Calculated properties

crystal	system	functional	remark	X-ray absorption onset E_onset at the O K edge (0.25 Mb criterion) [eV]	O K-edge XAS intensity-weighted average energy (IWAE, 528–548 eV) [eV]	energy position of peak 1 of 3 in the O K-edge X-ray absorption near-edge structure [eV]	photon energy of O K-edge absorption peak 2 of 3 [eV]	energy position of peak 3 of 3 in the O K-edge absorption spectrum [eV]
amorphous InGaZnO4 of low density (4.75 g/cm³)	O atom (neighbours Ga at 1.79 Å (which has 4 O), Zn at 1.90 Å (4 O), Zn at 1.92 Å (4 O)), defect-free, quenched sample 4, 1 eV broadening, energy scale calibrated to ZnO's measured peak	r2SCAN with half a core hole	such values missed their lab check; a learned potential made the glass	532.08	539.26	537.4	541.2	546.1